Computed values

| Compound | Space group | Case | Method | Remark | Result |
|---|---|---|---|---|---|
| gaseous RuF3(NH2)⁻ | - | quartet, anion of: amidotrifluororuthenium | ωB97X-D3(BJ) | - | max. bond angle F-Ru-N 179 ° |
| α-quartz silicon dioxide | P3_221 | complex formed by a substitutional arsenic impurity at the silicon site and an oxygen self-interstitial (As_Si–O_i), charge 0, C1 symmetry, atom: the defect's O, with 1 As and 3 O as neighbours | RPBE at r2SCAN's lattice | - | highest single-atom vibrational wavenumber with all other atoms frozen 696 1/cm |
| single W atom on freestanding 1T-HfSe2 monolayer with two Se vacancies at nearest sites on opposite faces | - | - | r2SCAN+rVV10 | this method missed its lab check; includes a lasting relaxation of the sheet; the empty opening is metastable | maximum binding energy over all sites, relative to the free atom (positive = bound) 5.11 eV; E_f at the lowest-energy site (μ_W = bulk W) 3.25 eV; ΔE_min (ref. adatom on pristine sheet) -1.09 eV |
| theta-dinickel silicide | P6_3/mmc | r²SCAN geometry | HSE06 + Boltzmann transport with a constant mean free path | not checked against measurements; the lattice has imaginary phonons at 295 K in one or more functionals | three-axis-averaged transverse orbital Δρ/ρ(0) at Bℓ = 100 T nm (ℓ the mean free path) 0.86 %; three-axis-averaged transverse orbital Δρ/ρ(0) at Bℓ = 1000 T nm (ℓ the mean free path) 18 %; longitudinal orbital MR (three-axis average, field × mean free path = 100 T nm) 0.39 %; longitudinal orbital MR (three-axis average, field × mean free path = 1000 T nm) 8.1 % |
| dissociation of adsorbed Al(N(CH3)2)(CH3O) into adsorbed Al(N(CH3)2) and CH3O on Al-terminated Al3Ta(110) | - | - | RPBE//rev-vdW-DF2 | this method puts whole depositions too far uphill | reaction energy at infinite separation of the adsorbed species 0.56 eV |
| gas-phase ligand-exchange TS for SiCl(CH3)3 + Zn(C2H5)2 → Si(CH2CH3)(CH3)3 + Zn(C2H5)Cl | - | along the singlet reaction coordinate | ωB97X-D3(BJ) | - | d(Si–Cl) of the breaking bond 2.37 angstrom; order of the breaking silicon-chlorine bond from Mayer analysis 0.64; d(Zn–C) of the breaking bond 2.04 angstrom; order of the breaking zinc-carbon bond from Mayer analysis 0.72; r_Si–C (forming bond) 2.57 angstrom; Mayer bond order of the forming Si-C bond 0.29 |
| amorphous oxide of Ga and Zn in the atomic ratio 1:5 | - | Zn atom (bonded to 3 O; 3.78 Å from the defect) at interstitial H (charge +1; as a hydroxyl; nearest metals Zn at 2.4 Å, Zn at 2.6 Å, Zn at 2.6 Å, Zn at 3.0 Å and Ga at 3.0 Å) | HSE06 on r2SCAN geometries | such values missed their lab check; a learned potential made the glass | C_Q(⁶⁷Zn) 47.5 MHz |
| amorphous indium gallium zinc oxide with an atomic ratio of In:Ga:Zn = 4:1:1 | - | Ga atom (bonded to 4 O at 1.85 to 1.91 Å), undefected host, quenched structure no. 2 | DFT (r2SCAN) | such values missed their lab check; a learned potential made the glass | quadrupole interaction constant C_Q of the ⁷¹Ga nucleus 31.5 MHz; EFG tensor asymmetry 0.20 |
| gas-phase reaction MoOF4 + C6H5OH → MoO(OC6H5)F3 + HF | - | second reactant: a molecular model of a phenolic hydroxyl; surface modeled: an oxidised carbon mask, or a resist | ωB97X-D3(BJ) | - | entropy of reaction at 298 K and 1 bar -14.3 J/(mol K); zero-point energy correction to the reaction enthalpy -7.8 kJ mol⁻¹ |
| amorphous indium gallium zinc oxide with an atomic ratio of In:Ga:Zn = 5:1:3 | - | In atom (neighbours O at 2.10, 2.10, 2.13, 2.22 and 2.23 Å; H at 2.02 Å; nearest metal Zn at 3.26 Å; 2.02 Å from the defect) at interstitial H (charge -1; as H on metal; nearest metals In at 2.0 Å, In at 2.0 Å, Zn at 2.4 Å, Zn at 2.8 Å and In at 3.6 Å) | HSE06 on r2SCAN geometries | such values missed their lab check, which had only other elements; a learned potential made the glass; usually not the lowest form at this charge | ¹¹⁵In NMR quadrupolar coupling parameter C_Q 122 MHz; EFG tensor asymmetry 0.74 |
| the first intermediate in the aqueous cleavage of the Ge-H bond of GeH(GeH3)(OH)-H (a cluster model of germanium) by OH⁻ | - | 3 further explicit waters, etchant at 1 mol/L, associative path; at this point: adduct | B3LYP-D4/C-PCM | - | Ge-H bond distance (bond to the leaving group) 1.538 angstrom |
| AlN (wurtzite), Mg content 12.5% and Si content 12.5% of cation sites | - | zero external stress, random alloy modelled by one Al36Mg6Si6N48 SQS | DFT-PBEsol | not checked against measurements | a-axis length 3.123 angstrom; lattice parameter c 4.993 angstrom |
| splitting of the Si–N linkage of Si(NHSiH3)(OSiH3)(OH)-NHSiH3 (a molecular model of silicon oxynitride) by the OH⁻ anion in aqueous media | - | 3 additional explicit water molecules, 1 M etchant, associative mechanism | ωB97M-V/SMD//B3LYP-D4 | this method missed its lab check | electronic complexation energy (reactant complex minus separated reactants) -79.0 kJ mol⁻¹; ΔE_elec of TS1 (Si-O formation) vs. separated reactants -31.7 kJ mol⁻¹; electronic energy of intermediate 1 (adduct) referenced to the infinitely separated reactants -86.3 kJ mol⁻¹; electronic energy change from the isolated reactants to transition state 2 (hydrogen transfer) -39.8 kJ mol⁻¹; electronic energy ΔE of intermediate 2 (adduct) referenced to the free reactants -56.5 kJ mol⁻¹; third-step (Si–N bond scission) transition-state electronic energy relative to the reactants at infinite separation -52.0 kJ mol⁻¹ |
| MoSi2(001)-Si (C11b), flat clean surface | - | cleaved so that the top layer lies 1.29 Å above the next layer, (Mo), 1×1 cell | PBEsol + Boltzmann transport | the same calculation in r2SCAN missed its lab check on pure metals | diffusivity of surface scattering, 1 - p (0 if perfectly specular) 0.000; dρ/d(1/t) per surface in the thick-film limit 0.01 μΩ cm nm; surface diffuseness 1 − p of the unrelaxed structure (0 = fully specular) 0.000; fully diffuse value of one surface's contribution to (ρ − ρ_0)d in a thick film 58.18 μΩ cm nm |
| reaction Co(CO)* → Co* + CO* on Co/Si-terminated CoSi(100) precovered with 13.7 Si per nm² | - | simulation cell of 1.17 nm² in the surface plane | r2SCAN+rVV10//rev-vdW-DF2 | the same calculation in rev-vdW-DF2 missed its lab check on clean surfaces' barriers; an adsorbed state may be short-lived; the barrier may be too high, as the path starts above the reactants' lowest state; the saddle has no imaginary mode on a rigid slab; the slab's lower magnetic state isn't used | reverse barrier height, E_b,rev, from products at infinite separation on the surface 0.32 eV |
| one Na atom on suspended single-layer 1H-WSe2 with one O substituting for Se on the upper side | - | - | HSE06+rVV10 on r2SCAN+rVV10 geometries | the same calculation in r2SCAN+rVV10 missed its lab check | maximum binding energy over all sites, relative to the free atom (positive = bound) 1.20 eV; E_TS − E_free atom for penetration through the sheet 4.47 eV; ΔE_min (ref. adatom on pristine sheet) -0.46 eV; transition-state energy for passing through the sheet, relative to an adatom on the pristine sheet 5.20 eV |